Within HSE06@PBE, AlGa₂PAs₂ (space group Cm) (-1% biaxial strain in the (001) plane) is found to have a calculated direct gap E_g,dir of 2.203 eV.

NbTi3Al4 (space group P4/mmm) was studied in PET-OMAD-S (machine-learned potential), where its formation energy equals -0.39 eV atom⁻¹.

TiZrHf₂S₈ (space group P2/m) (+2.25% shear strain between [010] and [001]) was studied in PET-OMAD-S+D3(BJ) (machine-learned potential), where its energy difference ΔE with respect to the unstrained lattice equals 0.647 meV/atom and its shearing stress equals 0.468 GPa.

Fe₂Mn (space group Cmme) (+2.4% biaxial strain in the (100) plane, other dimensions held) was studied in MEAM (force field), where its energy difference ΔE with respect to the unstrained lattice equals 13.99 meV/atom and its average in-plane stress (tensile positive) equals 7.386 GPa.